Simulation summary

compound & space group & case & functional & remark & result \\
\hline
Lu$_{2}$PdAg & P4/mmm & - & vdW-DF-cx & - & mean atomic volume 20.5 Å³ per atom \\
LaPdSi & P6$_{3}$/mmc & - & PET-MAD-S 1.6 (machine-learned potential) & - & G$_{H}$ 25.55 GPa; E$_{VRH}$ 69.42 GPa; C$_{11}$ 138.9 GPa; C$_{12}$ 98.52 GPa; C$_{13}$ 52.44 GPa; C$_{33}$ 92.03 GPa \\
Ga$_{3}$AlAsSbP$_{2}$ & Pmm2 & - & r2SCAN meta-GGA & doubtful & orientationally averaged effective hole mass (harmonic average) 0.304 m_e \\
Mo$_{4}$GeSn$_{3}$ & P$\bar{4}$3m & - & BLYP & - & magnetic moment 0.96 Bohr magnetons per atom \\
MgZnCuInS4 & I-4 & +6.75% shear strain between [001] and [110] & r2SCAN meta-GGA & - & calculated minimum direct energy gap 1.283 eV \\
ScInAlN$_{3}$ & P3m1 & uniaxial strain ∥ [1$\bar{1}$00]: -2.25%, transverse dimensions constant & PET-MAD-S 1.6 (machine-learned potential) & - & strain energy E$_{s}$ 7.401 meV per atom; tension-positive uniaxial stress -10.11 GPa \\
CaLaPdCu & F$\bar{4}$3m & - & r²SCAN-L & - & DOS within ~0.2 eV of E$_{F}$ 0.667 states/eV per atom; avg. Fermi velocity v$_{F}$ 4.873 10⁵ m/s \\
MgAu$_{2}$GeS$_{4}$ & I$\bar{4}$ & - & PBEsol+D3(BJ) & doubtful: the gap is so narrow that the bands may be inverted & conduction-band effective mass 0.07 m_e \\
Cd$_{3}$Mg$_{2}$S$_{4}$Se & R3m & - & mBJ & - & orientationally averaged effective hole mass (harmonic average) 0.614 m_e \\
Pb3GeO8 & R-3 & - & PET-OMat-S (machine-learned potential) & - & C$_{44}$ 48.44 GPa; Poisson's ratio (Hill) 0.305; longitudinal wave velocity of the polycrystalline aggregate 4.914 km s⁻¹; polycrystalline transverse sound velocity 2.602 km s⁻¹; Θ$_{D}$ (elastic) 375.1 K \\
Mg$_{2}$Al & P6$_{3}$/mmc & - & PET-MAD-S 1.6 (machine-learned potential) & - & mean atomic volume 20.1 Å³ per atom \\
Mg$_{2}$TiSn & P4/mmm & - & DFT-LDA & - & E$_{form}$ -0.14 eV/atom \\